NaInW2O8 (sodium indium double tungstate) [P2/c, No. 13], P2/c-type order, 100% pairs of dissimilar atoms by DFT-r2SCAN => total energy minus that of the P2/c configuration in which 0% of pairs are unlike 5.056 meV/atom